Relaxed structures from a DFT study of a recoiling S atom in WS2; 2H polytype, bonded to 3 W, 168-atom cell at 0 K, at r2SCAN+rVV10's lattice, 47° from pointing at a bonded neighbour, on a line that passes 0.2 Å from the S atom 3.2 Å ahead

They can include metastable forms, forms that only their symmetry keeps from distorting, and reference structures, such as a clean host or a free molecule. Many lattices were held, and may come from another functional. Learned potentials proposed many of the starting structures, and made any amorphous part.

A supercell (112 S and 56 W atoms), relaxed in r2SCAN:
168
Lattice="-1.5865 8.2439 -12.4532 4.7596 8.2439 12.4532 15.8654 5.4959 0" pbc="T T T"
S 0 9.16 -10.901
S 3.173 9.16 -10.901
S 7.933 11.908 -10.901
S 11.106 11.908 -10.901
W 0 7.328 -9.34
W 1.587 10.076 -9.34
W 4.76 10.076 -9.34
W 7.933 10.076 -9.34
W 9.519 12.824 -9.34
W 12.692 12.824 -9.34
S 1.587 6.412 -7.779
S 0 9.16 -7.778
S 3.173 9.16 -7.778
S 6.346 9.16 -7.779
S 9.519 9.16 -7.779
S 4.76 11.908 -7.778
S 7.933 11.908 -7.778
S 11.106 11.908 -7.779
S 14.279 11.908 -7.779
S 12.692 14.655 -7.778
S 1.586 4.58 -4.675
S 3.173 7.328 -4.675
S 6.346 7.328 -4.675
S 9.519 7.328 -4.675
S 1.586 10.076 -4.675
S 4.76 10.076 -4.675
S 7.933 10.076 -4.675
S 11.106 10.076 -4.675
S 14.279 10.076 -4.675
S 3.173 12.824 -4.675
S 6.346 12.824 -4.674
S 9.519 12.824 -4.675
S 12.692 12.824 -4.675
S 15.865 12.824 -4.675
S 7.933 15.572 -4.675
S 11.105 15.572 -4.675
S 14.279 15.572 -4.675
S 15.865 18.32 -4.675
W 0 3.664 -3.113
W 3.173 3.664 -3.113
W 1.587 6.412 -3.113
W 4.76 6.412 -3.113
W 7.933 6.412 -3.113
W 11.106 6.412 -3.113
W 3.173 9.16 -3.113
W 6.346 9.16 -3.113
W 9.519 9.16 -3.113
W 12.692 9.16 -3.113
W 1.587 11.908 -3.113
W 4.76 11.908 -3.113
W 7.933 11.907 -3.113
W 11.106 11.908 -3.113
W 14.279 11.907 -3.113
W 3.173 14.656 -3.113
W 6.346 14.656 -3.113
W 9.519 14.656 -3.113
W 12.693 14.656 -3.113
W 15.865 14.655 -3.113
W 11.106 17.404 -3.113
W 14.279 17.404 -3.113
S 0 1.832 -1.552
S 1.586 4.58 -1.552
S 4.76 4.58 -1.552
S 7.933 4.58 -1.552
S 3.173 7.328 -1.552
S 6.346 7.328 -1.552
S 9.519 7.328 -1.552
S 12.692 7.328 -1.552
S 1.586 10.076 -1.552
S 4.759 10.076 -1.552
S 7.933 10.076 -1.552
S 11.106 10.076 -1.552
S 14.279 10.076 -1.552
S 3.173 12.824 -1.552
S 6.346 12.824 -1.552
S 9.519 12.824 -1.552
S 12.692 12.824 -1.552
S 15.865 12.824 -1.552
S 4.76 15.572 -1.552
S 7.933 15.572 -1.552
S 11.106 15.572 -1.552
S 14.279 15.572 -1.552
S 12.693 18.32 -1.552
S 15.865 18.32 -1.552
S 3.173 3.664 1.552
S 6.346 3.664 1.552
S 4.76 6.412 1.552
S 7.933 6.412 1.552
S 11.106 6.412 1.552
S 14.279 6.412 1.552
S 3.173 9.16 1.552
S 6.346 9.16 1.552
S 9.519 9.16 1.552
S 12.692 9.16 1.552
S 15.865 9.16 1.552
S 4.76 11.908 1.552
S 7.932 11.908 1.552
S 11.106 11.908 1.552
S 14.279 11.908 1.552
S 17.452 11.908 1.552
S 6.346 14.656 1.552
S 9.519 14.655 1.552
S 12.692 14.656 1.552
S 15.865 14.656 1.552
S 11.106 17.404 1.552
S 14.279 17.404 1.552
S 17.452 17.403 1.552
S 19.039 20.152 1.552
W 4.76 4.58 3.113
W 7.933 4.58 3.113
W 3.173 7.328 3.113
W 6.346 7.328 3.113
W 9.519 7.328 3.113
W 12.692 7.328 3.113
W 15.865 7.328 3.113
W 4.76 10.076 3.113
W 7.933 10.076 3.113
W 11.106 10.076 3.113
W 14.279 10.076 3.113
W 17.452 10.076 3.113
W 6.346 12.824 3.113
W 9.519 12.824 3.113
W 12.692 12.824 3.113
W 15.866 12.824 3.113
W 7.933 15.572 3.113
W 11.106 15.572 3.113
W 14.279 15.572 3.113
W 17.452 15.572 3.113
W 15.865 18.32 3.113
W 19.039 18.32 3.113
S 3.173 3.664 4.675
S 4.76 6.412 4.675
S 7.933 6.412 4.675
S 11.106 6.412 4.675
S 3.173 9.16 4.675
S 6.346 9.16 4.675
S 9.519 9.16 4.675
S 12.693 9.16 4.675
S 15.866 9.16 4.675
S 4.76 11.908 4.675
S 7.933 11.907 4.675
S 11.106 11.908 4.675
S 14.279 11.908 4.675
S 17.452 11.908 4.675
S 9.52 14.656 4.675
S 12.692 14.656 4.675
S 15.865 14.656 4.675
S 17.452 17.404 4.675
S 6.346 7.328 7.778
S 4.759 10.076 7.779
S 7.933 10.076 7.778
S 11.106 10.076 7.778
S 14.279 10.076 7.778
S 9.519 12.824 7.779
S 12.692 12.824 7.779
S 15.865 12.824 7.779
S 19.039 12.824 7.778
S 17.452 15.572 7.779
W 6.346 9.16 9.34
W 9.519 9.16 9.34
W 11.106 11.908 9.34
W 14.279 11.908 9.34
W 17.452 11.908 9.34
W 19.038 14.655 9.34
S 7.932 10.076 10.901
S 11.106 10.076 10.901
S 15.865 12.824 10.901
S 19.038 12.824 10.901

A supercell after a recoil (112 S and 56 W atoms), relaxed in r2SCAN:
168
Lattice="-1.5865 8.2439 -12.4532 4.7596 8.2439 12.4532 15.8654 5.4959 0" pbc="T T T"
S -0.033 9.159 -11.054
S 3.27 9.159 -11.053
S 8.005 11.967 -10.916
S 11.133 11.966 -10.881
W 1.618 10.067 -9.599
W 4.792 10.145 -9.451
W 0.025 7.394 -9.405
W 7.965 10.147 -9.341
W 9.553 12.895 -9.329
W 12.726 12.892 -9.344
S 0.074 9.272 -7.92
S 3.161 9.27 -7.921
S 4.731 11.996 -7.926
S 1.619 6.514 -7.822
S 9.538 9.231 -7.759
S 6.333 9.253 -7.817
S 7.934 11.988 -7.793
S 11.145 11.991 -7.762
S 14.333 12 -7.792
S 12.768 14.753 -7.82
S 1.7 11.998 -6.414
S 1.596 4.673 -4.664
S 6.364 7.401 -4.664
S 9.555 7.381 -4.672
S 7.94 10.141 -4.656
S 11.14 10.153 -4.673
S 14.303 10.174 -4.652
S 9.548 12.888 -4.663
S 7.962 15.614 -4.657
S 3.176 7.43 -4.624
S 4.734 10.158 -4.58
S 6.337 12.868 -4.605
S 12.77 12.973 -4.615
S 15.84 12.996 -4.579
S 11.238 15.628 -4.614
S 1.506 10.113 -4.441
S 3.211 12.888 -4.435
S 15.823 18.296 -4.44
W 0.019 3.731 -3.107
W 3.196 3.727 -3.123
W 1.596 6.49 -3.076
W 4.783 6.471 -3.105
W 7.963 6.464 -3.119
W 11.13 6.466 -3.093
W 6.366 9.218 -3.079
W 9.547 9.223 -3.115
W 12.715 9.225 -3.109
W 7.966 11.968 -3.086
W 11.14 11.984 -3.103
W 14.296 11.995 -3.057
W 6.38 14.712 -3.067
W 9.567 14.712 -3.1
W 11.157 17.441 -3.058
W 3.181 9.209 -2.993
W 4.8 11.957 -2.972
W 3.199 14.727 -2.97
W 12.787 14.752 -2.99
W 1.581 11.947 -2.906
W 15.81 14.736 -2.908
W 14.285 17.383 -2.906
S 1.612 4.633 -1.554
S 4.79 4.629 -1.567
S 7.95 4.642 -1.551
S 9.538 7.394 -1.554
S 11.128 10.141 -1.554
S 0.027 1.907 -1.539
S 3.205 7.344 -1.507
S 6.384 7.368 -1.549
S 12.705 7.403 -1.537
S 4.81 10.099 -1.456
S 7.974 10.128 -1.539
S 14.296 10.128 -1.54
S 6.423 12.893 -1.483
S 9.559 12.885 -1.542
S 12.696 12.888 -1.497
S 15.885 12.856 -1.458
S 7.983 15.638 -1.542
S 11.129 15.609 -1.497
S 4.825 15.662 -1.486
S 12.694 18.389 -1.453
S 1.598 10.086 -1.373
S 3.22 12.891 -1.39
S 15.844 18.387 -1.369
S 14.266 15.608 -1.331
S 3.2 3.731 1.32
S 6.472 3.707 1.396
S 4.817 6.574 1.399
S 15.806 9.208 1.403
S 17.457 12.065 1.411
S 7.996 6.499 1.51
S 14.267 6.454 1.518
S 12.686 9.223 1.534
S 3.204 9.277 1.527
S 6.393 9.267 1.535
S 14.281 11.992 1.523
S 6.381 14.688 1.515
S 9.58 14.693 1.536
S 11.183 17.447 1.522
S 19.045 20.192 1.54
S 11.134 6.476 1.556
S 9.552 9.236 1.56
S 4.789 11.981 1.561
S 7.973 11.973 1.563
S 11.134 11.973 1.564
S 12.729 14.723 1.567
S 15.886 14.76 1.551
S 14.322 17.473 1.578
S 17.477 17.48 1.577
W 4.858 4.686 2.844
W 17.417 10.18 2.862
W 7.972 4.644 3.044
W 3.207 7.394 3.008
W 6.378 7.406 3.045
W 15.898 7.396 3.001
W 7.975 15.636 3.048
W 9.552 7.398 3.108
W 12.721 7.398 3.103
W 4.796 10.146 3.107
W 7.967 10.146 3.122
W 11.136 10.144 3.123
W 14.304 10.135 3.051
W 6.38 12.892 3.113
W 9.554 12.89 3.123
W 12.723 12.89 3.118
W 15.899 12.899 3.059
W 11.137 15.638 3.109
W 14.309 15.642 3.132
W 17.483 15.641 3.117
W 15.898 18.39 3.144
W 19.071 18.388 3.127
S 3.21 3.73 4.179
S 4.782 6.415 4.53
S 15.956 9.238 4.537
S 17.502 11.915 4.542
S 7.937 6.464 4.627
S 3.211 9.178 4.639
S 14.338 11.954 4.637
S 11.14 6.489 4.678
S 6.371 9.198 4.658
S 9.55 9.221 4.683
S 12.751 9.231 4.659
S 4.797 11.972 4.681
S 7.961 11.981 4.684
S 11.142 11.976 4.686
S 9.532 14.745 4.659
S 12.716 14.722 4.685
S 15.906 14.696 4.669
S 17.492 17.463 4.695
S 6.343 7.357 7.848
S 4.773 10.121 7.803
S 7.952 10.125 7.782
S 11.17 10.108 7.795
S 15.92 12.842 7.838
S 9.548 12.888 7.774
S 12.75 12.855 7.787
S 17.485 15.616 7.8
S 14.382 10.038 7.877
S 19.058 12.826 7.88
W 9.553 9.213 9.339
W 11.141 11.959 9.333
W 6.372 9.219 9.363
W 14.316 11.945 9.385
W 19.057 14.708 9.382
W 17.461 11.953 9.467
S 7.971 10.145 10.894
S 11.124 10.139 10.904
S 15.858 12.908 10.96
S 19.048 12.918 11.001
